Simulation summary

The reaction O-Sn(NMe2)3* + H2S → O-Sn(NMe2)2(SH)* + HNMe2 (co-reactant's ligand exchange; following O-H* + Sn(NMe2)4 → O-Sn(NMe2)3* + HNMe2; the grafted Sn is bonded to one O of the surface) on (101)-oriented alpha-cristobalite SiO2 with a silanol number of 4.9 OH/nm2 (all single silanols) (1.63 nm² cell) was studied in HSE06-D3(BJ)//r²SCAN+rVV10 with a CCSD(T) cluster correction (remark: not checked against measurements), where its initial-state adsorption energy ΔE_ads (negative if energetically favourable) equals -0.56 eV, its reaction energy from separated reactants to separated products equals -0.60 eV, its ΔE_rxn from separated reactants to products still adsorbed on the surface equals -0.62 eV and its desorption energy E_des of the gaseous product equals 0.02 eV. The etch step (*Ge)3Ge(NH2) + HF(g) → (*Ge)2GeF(NH2) + *GeH (HF breaking the Ge-Ge back bond) on Ge(111), with one H on each top Ge atom (1.25 nm² cell) was studied in HSE06-D3(BJ)//r²SCAN+rVV10 (remark: not checked against measurements), where its initial-state adsorption energy E_ads (negative values indicate binding) equals -0.63 eV and its product energy with respect to the separated reactants equals 0.60 eV. The reaction N-SiH2Me* + NH3 → N-SiHMe(NH2)* + H2 (co-reactant's ligand exchange; following N-H* + SiH3Me → N-SiH2Me* + H2; the grafted Si is bonded to one NH of the surface) on β-phase Si3N4(0001) at coverages of 6.0 NH2 nm⁻² and 6.0 NH nm⁻² (1.50 nm² cell) was studied in RPBE//r²SCAN+rVV10 (remark: not checked against measurements), where its initial-state adsorption energy ΔE_ads (negative if energetically favourable) equals 0.10 eV, its reaction energy from separated reactants to separated products equals -0.18 eV, its E(separated products) − E(separated reactants) at the best site found equals -0.25 eV, its ΔE_rxn from separated reactants to products still adsorbed on the surface equals -0.16 eV and its desorption energy E_des of the gaseous product equals -0.02 eV. Within r²SCAN+rVV10, the reaction O-AlEt2* + H2O2 → O-AlEt(OEt)* + H2O (oxidant's insertion; following O-H* + AlEt3 → O-AlEt2* + C2H6; the grafted Al is bonded to one O and one OH of the surface) on hydroxylated α-Al2O3(0001) surface (15.3 bridging OH nm⁻²) (1.37 nm² cell) (remark: not checked against measurements) is found to have a binding energy before reaction (negative if bound) of -0.87 eV, a reaction energy from separated reactants to separated products of -4.50 eV, a reaction energy to the adsorbed product state, referenced to the separated reactants, before desorption of -5.00 eV and an E_des of the gaseous product of 0.50 eV. Within rev-vdW-DF2//r²SCAN+rVV10, the ligand transfer F* + SiCl4 → Cl* + SiFCl3, which hands Cl to a top Sc atom (originally bonded to 5 F) on ScF3(100) at its fivefold site (1.62 nm² cell) (remark: not checked against measurements) is found to have an initial-state adsorption energy E_ads (negative values indicate binding) of -0.51 eV, a reaction energy from the separated reactants to the separated products of -0.35 eV, a reaction energy to the adsorbed products, referenced to the separated reactants, excluding desorption of -0.56 eV and a desorption energy (E_des) of the gas-phase product of 0.21 eV. Within HSE06-D3(BJ)//r²SCAN+rVV10, the reaction MeOH → OMe* + H* (dissociative adsorption) on GaN(10-10) surface without adsorbates (0.99 nm² cell) (remark: not checked against measurements) is found to have a binding energy before reaction (negative if bound) of -1.18 eV, an E_rxn (product vs. separated reactants) of -2.12 eV and an E_rxn at the most stable site found (product vs. separated reactants) of -2.42 eV. The etch step (*Si)2(*SiCl)SnCl + Cl2(g) → (*Si)2SnCl2 + *SiCl2 (Cl2 breaking the Sn-Si dimer bond; Sn in place of the reacting Si atom) on Si(100)-2×1 with the dangling bond of every dimer atom saturated by one Cl (1.18 nm² cell) was studied in RPBE//r²SCAN+rVV10 (remark: not checked against measurements), where its binding energy of the reactant to the surface (negative if bound) equals 0.13 eV and its reaction energy E_rxn of product formation at the best site located, referenced to infinitely separated reactants equals -0.46 eV. Within HSE06-D3(BJ)//r²SCAN+rVV10, the ligand transfer F* + SnCl4 → Cl* + SnFCl3, which hands Cl to a top In atom (originally bonded to 6 F) on InF3(01-12) (1.17 nm² cell) (remark: not checked against measurements) is found to have an initial-state adsorption energy E_ads (negative values indicate binding) of -1.33 eV, a reaction energy from the separated reactants to the separated products of -0.01 eV, a reaction energy to the adsorbed products, referenced to the separated reactants, excluding desorption of -0.55 eV and a desorption energy (E_des) of the gas-phase product of 0.54 eV. The ligand transfer F* + SiHCl(CH3)2 → H* + SiFCl(CH3)2, which hands H to a top Al atom (originally bonded to 6 F) on α-AlF3(01-12) at its sixfold site (1.92 nm² cell) was studied in r²SCAN+rVV10 (remark: not checked against measurements), where its initial-state adsorption energy E_ads (negative values indicate binding) equals -1.11 eV, its reaction energy from the separated reactants to the separated products equals 0.50 eV, its reaction energy to the adsorbed products, referenced to the separated reactants, excluding desorption equals -0.96 eV and its desorption energy (E_des) of the gas-phase product equals 1.46 eV. The reaction CoCp(CO)2 → Co(C5H5)(CO)* + CO (neutral ligand's displacement) on hydroxylated monoclinic HfO2(-111), with 2.3 terminal OH and 2.3 bridging OH per nm² (1.31 nm² cell) was studied in HSE06-D3(BJ)//r²SCAN+rVV10 (remark: not checked against measurements), where its binding energy before reaction (negative if bound) equals -1.06 eV, its reaction energy from separated reactants to separated products equals 0.51 eV, its energy of the separated products relative to the separated reactants, at the best site found equals 0.32 eV, its reaction energy to the adsorbed product state, referenced to the separated reactants, before desorption equals -0.03 eV and its E_des of the gaseous product equals 0.54 eV. Within HSE06-D3(BJ)//r²SCAN+rVV10, the reaction SiH4(g) → SiH3* + H* (dissociative adsorption) at the two atoms of one dimer (bare Si and bare Si) on 3C-SiC(001)-2×1, otherwise covered with H (1.52 nm² cell) (remark: not checked against measurements) is found to have a binding energy before reaction (negative if bound) of -0.70 eV and an E_rxn (product vs. separated reactants) of -3.34 eV. Within rev-vdW-DF2//r²SCAN+rVV10, the reaction Ga(C2H5)3(g) → Ga(C2H5)2* + C2H5* (dissociative adsorption; Ga(C2H5)2 goes to the As atom and C2H5 to the In atom) at two bonded surface atoms (bare In and bare As) on clean InAs(110) surface (1.57 nm² cell) (remark: not checked against measurements) is found to have a binding energy before reaction (negative if bound) of -1.09 eV and an E_rxn (product vs. separated reactants) of -1.12 eV.